First-principles data

tetragonal MoW$_2$Ta (P4mm, No. 99) was studied in HSE12s, where its density of states within about 0.2 eV of the Fermi level equals 0.334 states/eV per atom and its mean Fermi velocity equals 8.132 10⁵ m/s.